Formula & Space group & Case & Method & Result \\
\hline
Li$_2$InGaSe$_4$ & I$\bar{4}$2m, no. 121 & - & r²SCAN & directionally averaged hole effective mass (harmonic mean) 0.470 m₀; shear modulus (VRH average) 12.15 GPa; E$_{VRH}$ 29.48 GPa; Poisson's ratio (Hill) 0.213; polycrystalline longitudinal elastic wave velocity v$_l$ 2.777 km/s \\
Gd$_2$CuO$_4$ & I4/mmm, no. 139 & - & r²SCAN & heat of formation -2.87 eV atom⁻¹ \\
CuAl$_3$P$_2$S$_2$ & P$\bar{4}$m2, no. 115 & - & MACE-MPA-0 (machine-learned potential) & bulk modulus B 83 GPa \\
CsRbK2Sr4Bi4 & I4mm & -1.6% biaxial strain in the (001) plane & HSE & theoretical direct gap E$_g$,dir 1.227 eV; directionally averaged hole effective mass (harmonic mean) 0.881 m₀; median optical transition energy 3.457 eV \\